At the RPBE ΔSCF on r2SCAN+rVV10 geometries level, a C atom (bonded to 2 Si and 3 Ti of the surface) of reacted CF (split into C (on Si and Ti) and F (on Ti)) on bare TiSi2 (001) substrate (C54 phase) (coverage 0.64 per nm²) (remark: not checked against measurements; the thin slab distorts; the surface is metastable, as it has a lower form; other products may be lower) shows a work-function-corrected C 1s binding energy shift vs. C with 4 bonded H neighbours in CH4 vapour (Φ of the adsorbate-free surface added) of -4.46 eV.

According to DFT-LDA, MoSSe (Se-Mo-S upward) atop MoSSe (S-Mo-Se upward) in the stacking halfway from AbA BcB to AbA CaC (under a vertical pressure of 8 GPa, sites lettered from the bottom, anions in capitals) (remark: not checked against measurements) has a generalised stacking-fault enthalpy measured from the AbA BcB registry of 70.23 meV per unit cell and a perpendicular distance between facing atomic planes of neighbouring layers of 2.733 Å.

At the HSE06-D3(BJ)//r2SCAN+rVV10 level, the etch step (*NH)2(*O)Si(OH) + HF(g) + H2O(g) → (*NH)2SiF(OH) + *OH + H2O(g) (HF breaking the Si-O back bond, with H2O as the proton's relay) on amorphous Si2N2O with 1.7 NH2, 3.4 OH and 3.4 NH per nm² (at the Si that starts bonded to O at 1.62, O at 1.66, N at 1.70 and N at 1.73 Å, whose 1.66 Å bond breaks, 1.18 nm² cell) (remark: r2SCAN+rVV10 missed its lab check on barriers; a lower path may exist; its edge-sharing tetrahedra may be unusually reactive; one patch of a glass that a learned potential made; one site of one small amorphous model; the surface is metastable, as it has a lower form) shows an E_a (from the adsorbed state) of 2.48 eV, a relative TS energy (separated reactants = 0) of 0.98 eV and a transition-state energy relative to the adsorbed products of 2.26 eV.

At the optB88-vdW//rev-vdW-DF2 level, BH2OC(CF3)(CHC(CF3)(O)) adsorbed on the Ir (100) facet (remark: the same calculation in rev-vdW-DF2 missed its lab check; a lower, chelated state may have been missed; some starts fell apart, so it may be short-lived) shows an E_ads (negative if bound) of -1.71 eV and an E_f vs. BH3(g), H2O(g), CH4(g), HF(g) and H2(g) of 6.26 eV.

According to r2SCAN+rVV10, a surface Mo atom (bonded to 2 O and 10 Mo, and to N of the adsorbate; 0.9 Å below the adsorbate-free surface's top heavy atom) beside reacted Hf(NEt2)4 (split into C12H30HfN3 (on O) and C4H10N (on Mo)) on Mo(110) slab with a p(2×1) array of O adatoms in threefold-coordinated hollows (½ monolayer) (coverage 0.55 per nm²) (remark: other products may be lower) has a length of the shortest molybdenum–oxygen bond of 2.09 Å, a largest bonded Mo–O distance of 2.14 Å, a shortest Mo–Mo bond of 2.56 Å, a longest Mo-Mo bond distance of 3.32 Å and a Mo(surface)-N(adsorbate) bond distance of 2.26 Å.

According to r2SCAN ΔSCF on r2SCAN+rVV10 geometries, an O atom (in a molecule with no bond to the surface; bonded to C and Si; one of 4 alike) of intact adsorbed Si(OEt)4 on hydroxylated α-Al2O3(0001) termination with 15.3 μ-OH/nm² (coverage 0.73 per nm²) (remark: its lab check passed, but had no case like this) has an E_B(O 1s) (adsorbate-free surface E_vac = 0, calibrated to one experimental line) of 537.03 eV, an O 1s binding energy shift relative to the substrate peak of 2.79 eV, an O 1s core-level shift excluding final-state screening, relative to the same line of the substrate of 2.09 eV and a ΔBE_final(O 1s) vs. substrate peak of 0.70 eV.

According to transition-state theory on rev-vdW-DF2//r2SCAN+rVV10, the etch step (*NH)(*O)2SiF + HF(g) + NH3(g) → (*O)2SiF2···*NH2 + NH3(g) (HF adding across the Si-N back bond, with NH3 as the proton's relay; NH in place of one of the site's O neighbours) on α-cristobalite SiO2(101) with 4.9 ≡Si-OH per nm² (one OH per surface Si bearing it) (1.63 nm² cell) (remark: r2SCAN+rVV10 missed its lab check on barriers; a higher saddle may lie on the way; the products lie above the transition state; the saddle covers only a later part of the step) has a base-10 logarithm of the forward rate constant in s⁻¹ at 25 °C, with the adsorbed state as the initial state of 2.3, a base-10 logarithm of the forward rate constant in s⁻¹ at 250 °C, with the adsorbed state as the initial state of 6.7 and a base-10 logarithm of the forward rate constant in s⁻¹ at 600 °C, with the adsorbed state as the initial state of 9.1.

According to r2SCAN ΔSCF on r2SCAN+rVV10 geometries, a surface In atom (bonded to 5 O, and to F of the adsorbate; 0.9 Å below the adsorbate-free surface's top heavy atom) beside reacted WF6 (split into F5W (on In and O) and F (on In)) on bare (111) slab of bixbyite-phase In2O3 (coverage 0.56 per nm²) (remark: its lab check passed, but had no case like this; its calibration, in a metal, may not carry over; other products may be lower) has an E_B(In 3d5/2) (adsorbate-free surface E_vac = 0, calibrated to one experimental line) of 449.27 eV.

According to HSE06 hybrid DFT, H_i in the interfacial region of Si3N4 on Si(111) (0.6 Å into the amorphous Si3N4 from interface 1, bonded to 1 N at charge +1, bonded to 1 Si at charge -1) (remark: one site in one model; one charge is only metastable; its rebonding leaves an atom further out short of a bond; this method missed its lab check; includes rebonding) has a charge transition level above the Si VBM for 0 → +1, at the fixed geometry of the initial charge state of -0.03 eV, an E_rel (q: 0 → +1, after the vertical transition) of 1.65 eV and a mass-weighted displacement ΔQ between charge states +1 and 0 of 5.8 amu^½ Å.

At the ωB97M-V//r2SCAN+rVV10 level, the etch reaction CaF2(s) + 2 CH3OH(g) → Ca(OCH3)2(g) + 2 HF(g) of bulk CaF2 (Fm-3m) (remark: only r2SCAN+rVV10 has a lab check's verdict) shows an overall energy of reaction per atom etched of 5.91 eV.

According to optB86b-vdW on r2SCAN geometries, Mn solute in iridium oxide IrO2 (P4_2/mnm) (rich limits set by the pure elements or spontaneous vacancies, ignoring other compounds) (remark: the same calculation in r2SCAN missed its lab check; this route is in doubt) has an equilibrium activation energy Q for diffusion via Ir vacancies in the Ir-rich limit, measured from its lowest-energy site of 7.18 eV and an equilibrium activation energy Q for diffusion via Ir vacancies in the O-rich limit, measured from its lowest-energy site of 4.34 eV.

According to HSE06 hybrid DFT, the Ca_Ga-Li_Ga complex in wurtzite GaN (P6_3mc) (charge -2, spin 1/2, about Cs symmetry, nucleus: Ga with 4 N at 1.90 to 1.96 Å, 1.9 Å from the atom with the most spin, mean of 2 alike) (remark: the isotropic part lacks core polarization) has a principal value of A(⁶⁹Ga) closest to zero of -102 MHz, a ⁶⁹Ga principal hyperfine coupling constant (second largest in magnitude) of -105 MHz and a largest-magnitude principal value of the ⁶⁹Ga hyperfine tensor of -108 MHz.

At the DFT (PBEsol) level, the band of the antisymmetric C-H stretch of CH3 bonded to N (the higher in wavenumber of 2 such; 3 modes per cell) at the reacting site after the step C-H* + Hf(NMe2)4 → C-Hf(NMe2)3* + HNMe2 on diamond(111) with each topmost C atom bonded to one H atom (0.9 nm² cell) (remark: the product may have lower forms) shows a mean bond distance of the stretching bonds of 1.107 Å.

According to LAK on r2SCAN geometries, an O atom (bonded to 3 Ga and 1 Zn; 3.66 Å from the defect) at an O vacancy with one H 2.4 Å away (charge -1; as H on metal; the missing O was bonded to 3 Ga; the metals nearest to the vacant site are Ga at 1.5 Å, Ga at 1.7 Å, Ga at 2.1 Å, Ga at 3.1 Å and Zn at 3.4 Å) in non-crystalline Ga-Zn oxide of metal composition Ga:Zn = 5:1 (remark: such values missed their lab check; a learned potential made the glass; metals trap two of the electrons; the sign means little, as η is near 1) has a C_Q(¹⁷O) of 1.26 MHz.

According to r2SCAN+rVV10 with PBEsol's Born charges and ε∞, anatase-phase TiO2 in which 1 Al and 1 P replace Ti atoms in a cell of 16 formula units (lowest arrangement found, stress-free, space group P1, the ideal anatase cell's axes a ≤ b, single domain at 0 K and fixed strain) (remark: this method missed its lab check; the cell is polar, so this may be a frozen ferroelectric's response) has a total (electronic + ionic) dielectric constant along a of 39.6.

According to ωB97M-V/C-PCM//B3LYP-D4, the aqueous cleavage of the Sn-O bond of Sn(CH3)(OH)2-OSn(OH)2CH3 (a cluster model of a tin-oxo resist) by H2O2 (keeping its O-O bond) (3 further explicit waters, etchant at 1 mol/L, a path on which the metal first binds the new group) (remark: this method missed its lab check; includes the metal's uptake of water; the metal may hold too few waters; forms with a further bridge, which can be much lower, were left out) has a Gibbs free energy change from the separated reactants to the product complex at 25 °C of -9.1 kJ mol⁻¹.

At the r2SCAN-D4//ωB97X-D3(BJ) level, the gas-phase protolysis Ta(CH3)3Cl2 + CH3SH → Ta(CH3S)(CH3)2Cl2 + CH4 (remark: the same calculation in ωB97M-V missed its lab check on activation energies) shows an enthalpic barrier at 298 K from infinitely separated reactants along the singlet reaction path of 44.4 kJ mol⁻¹.

According to r2SCAN on HSE06 geometries, Lu on Hf's site next to Lu on Hf's site in monoclinic HfO2 (P21/c) (charge -1, spin 1/2, about C1 symmetry, nucleus: O with 2 Hf at 2.01 to 2.03 Å and 1 Lu at 2.25 Å, 2.79 Å from the atom with the most spin) (remark: this charge is never the stable one) has an electric quadrupole interaction constant eQV_zz/h of O-17 of 1.16 MHz and a Voronoi spin population of the atom of 0.037 electrons.

At the ωB97X-D3(BJ) level, the gas-phase abstraction Rh(MeCp)(chd) + H → Rh(cyclo[CH2CHCHCHCHCH])(MeCp) + H2 (chd: 1,3-cyclohexadiene) shows a change in entropy from reactants to products at 298 K and 1 bar of 30.6 J/(mol K) and a zero-point vibrational energy contribution to the heat of reaction of -9.2 kJ mol⁻¹.

According to LAK on r2SCAN geometries, an O atom (bonded to 1 Ga and 3 Zn; 3.07 Å from the defect) at interstitial H (charge -1; as H on metal; nearest metals Zn at 1.7 Å, In at 2.0 Å, In at 2.8 Å, Zn at 3.1 Å and Ga at 3.4 Å) in amorphous In-Ga-Zn oxide (In:Ga:Zn = 1:1:2) (remark: such values missed their lab check; a learned potential made the glass; usually not the lowest form at this charge) has a C_Q(¹⁷O) of 4.49 MHz.

According to transition-state theory on r2SCAN+rVV10, the reaction B-N + CH3OH → B-OCH3 + H-N of one molecule with one B-N bond in Si28B24N54C8H10 model of amorphous SiBCN with 8 at.% hydrogen (at one 1.46 Å bond picked for a low transition state, with the attacked B bonded to 2 N and 1 C, and the leaving N to 1 B and 2 Si at angles of 109° and 114° to the bond) (remark: not checked against measurements; the glass is a bond-switching model; the attacked bond doesn't fully break; no tunnelling or back reaction) has a pre-exponential factor including the ZPE term at 25 °C (log10 of the value in s⁻¹) of 14.5, a pre-exponential factor including the ZPE term at 400 °C (log10 of the value in s⁻¹) of 13.5 and a pre-exponential factor including the ZPE term at 900 °C (log10 of the value in s⁻¹) of 13.2.

At the HSE06 hybrid DFT level, the La_Hf-Sc_Hf complex in ordered Hf0.5Zr0.5O2 (Pc) (polar orthorhombic phase, Hf and Zr in alternate (001) planes, charge -1, spin 1/2, about C1 symmetry, nucleus: Zr with 7 O at 2.03 to 2.30 Å, 3.96 Å from the atom with the most spin) (remark: this charge is never the stable one; the isotropic part lacks core polarization) shows an axial hyperfine parameter b of ⁹¹Zr (defined by A∥ = a + 2b) of -5.45 MHz.

At the ωB97X-D3(BJ) level, the reactant complex of the gas-phase ligand exchange AlHCl2 + AlH3 → AlH2Cl + AlH2Cl (singlet) shows an Al–Cl distance (bond broken in the reaction) of 2.08 Å, an Al-Cl Mayer bond order (bond broken by the reaction) of 1.22, an Al–H distance (bond broken in the reaction) of 1.75 Å, an Al-H Mayer bond order (bond broken by the reaction) of 0.45, an Al-H internuclear distance for the bond formed in going from reactants to products of 1.71 Å and a Mayer bond order for the aluminum–hydrogen bond established in the course of the reaction of 0.50.

At the HISS level, an O vacancy with added H near the interface of Al2O3 on As-terminated In0.5Ga0.5As(001) (5.2 Å into the amorphous Al2O3 from interface 1, the upper As-terminated (001) face of In0.5Ga0.5As against Al2O3) (remark: one site in one model; a lower structure may be missing; not checked against measurements) shows an energy released on binding a free H atom when E_F lies at the top of the In0.5Ga0.5As valence band of 2.41 eV, a H binding energy E_b (free-atom reference, positive if bound, E_F at In0.5Ga0.5As midgap) of 2.83 eV and a binding energy with respect to free atomic hydrogen for a Fermi level at the In0.5Ga0.5As conduction-band edge (positive means favourable) of 3.25 eV.